DFT results

Task: estimate the DFT-r2SCAN result for an O atom (bonded to 2 In, 1 Ga and 1 Zn at 1.85 to 2.49 Å) in InGaZnO4 in the amorphous phase (non-defective cell, melt-quench realization 1) (remark: such values missed their lab check; a learned potential made the glass).
Answer: quadrupole coupling C_Q of ¹⁷O 3.35 MHz and field-gradient asymmetry η 0.25